DFT results

r2SCAN meta-GGA gives Sr$_{5}$Ag$_{2}$Sn (space group I4/mcm) a bulk modulus of 27 GPa.

r2SCAN+rVV10 gives C$_{16}$H$_{10}$N$_{2}$O$_{3}$ (space group P$\bar{1}$) a number of electrons in occupied 2p states per C atom of 2.7, a DOS-weighted average of E − E$_{VBM}$ over occupied C 2p states of -4.94 eV, a number of electrons in occupied 1s states per H atom of 0.7, a DOS-weighted average of E − E$_{VBM}$ over occupied H 1s states of -5.69 eV, a number of electrons in occupied 2p states per O atom of 4.5 and a DOS-weighted average of E − E$_{VBM}$ over occupied O 2p states of -3.58 eV.